Bi substituting for Ta in amorphous Cu$_{50}$Ta$_{50}$, averaged over sites; PBEsol on r2SCAN geometries (remark: not checked against measurements; a learned potential made the glass; only 2 sites gave a value; sites were chosen for an easy hop of the host's atom); binding energy to a neighbouring Ta vacancy (positive if they attract): 0.66 eV
Ti substituting for Ta in amorphous Ta$_{50}$N$_{32}$O$_{18}$, averaged over sites; r²SCAN (remark: not checked against measurements; a learned potential made the glass; sites were chosen for an easy hop of the host's atom); binding energy to a neighbouring Ta vacancy (positive if they attract): -0.03 eV; activation energy of the vacancy hop relative to Ta's own (barrier difference less binding): -0.30 eV
Sn substituting for Ta in amorphous Ta$_4$N, averaged over sites; RPBE on r2SCAN geometries (remark: not checked against measurements; a learned potential made the glass; some hops don't start from their lowest state; some hops differ from the host atom's; only 2 sites gave a value; sites were chosen for an easy hop of the host's atom); binding energy to a neighbouring Ta vacancy (positive if they attract): 0.34 eV
Re on Ta's site in amorphous Ir45Ta55, mean over sites; r²SCAN (remark: not checked against measurements; a learned potential made the glass; only 2 sites gave a value; sites were chosen for an easy hop of the host's atom); binding energy to a neighbouring Ta vacancy (positive if they attract): -0.86 eV; barrier to hop into a neighbouring Ta vacancy: 1.04 eV
K on Ta's site in amorphous TaC, mean over sites; r²SCAN (remark: not checked against measurements; a learned potential made the glass; some hops differ from the host atom's; sites were chosen for an easy hop of the host's atom); binding energy to a neighbouring Ta vacancy (positive if they attract): 1.58 eV
Zn substituting for Ta in amorphous TaN, averaged over sites; RPBE on r2SCAN geometries (remark: not checked against measurements; a learned potential made the glass; only 1 site gave a value; sites were chosen for an easy hop of the host's atom); binding energy to a neighbouring Ta vacancy (positive if they attract): 0.37 eV
Ga substituting for Ta in amorphous Ni$_{50}$Ta$_{50}$, averaged over sites; r²SCAN (remark: not checked against measurements; a learned potential made the glass; only 2 sites gave a value; sites were chosen for an easy hop of the host's atom); binding energy to a neighbouring Ta vacancy (positive if they attract): -0.04 eV; barrier to hop into a neighbouring Ta vacancy: 0.31 eV